First-principles data

With sX-LDA, we obtain for a slab cut parallel to the (0001) plane of Pt3Zn2 (t_film ≈ 11 Å, surface ∥ parent {111}_cubic, outermost Pt → Rh) a calculated band gap of 0.00 eV.